Calculations on tetragonal ordered MnSe<sub>0.5</sub>Te<sub>0.5</sub> [P-4m2] (on the lattice of Cd2SeTe) with PBEsol yield a largest local spin magnetic moment μ<sub>spin</sub> of 4.394 Bohr magnetons. Calculations on rhombohedral TaTi [R-3m] with PET-OMAD-S (machine-learned potential) yield a formation energy from the elements of 0.14 eV per atom. Calculations on a sheet of WMoSe4 (-0.75% uniaxial strain in its plane, at right angles to a shortest lattice vector) with GFN1-xTB (tight binding) yield a computed bandgap energy of 1.68 eV. Calculations on hexagonal ordered Mo<sub>0.5</sub>W<sub>0.5</sub>SSe [P-6m2] with LDA yield an average electron effective mass of 0.48 m_0.